- Nb2C (P-3m1): PBE V/N 14 Å³/atom
- Cd1 Mo1 O6 Te1 (P4̄2₁m, no. 113): rev-vdW-DF2 E_f -1.7 eV/atom
- Mo1 Ni1 (P4/mmm, no. 123), (1 1 0) slab, t_film = 11.1 Å: rSCAN N(E) within ~0.2 eV of EF 0.947 states/eV per atom
- Mo2 S6 W1, 2D slab: r²SCAN+D3(BJ) ionisation energy 6.1 eV